Within GGA-PBEsol, Pb incorporated on the In sublattice in InAu2Sb [Pmmn, #59] (25% Pb) is found to have an average DOS within approximately ±0.4 eV of the Fermi level of 0.391 states/eV per atom.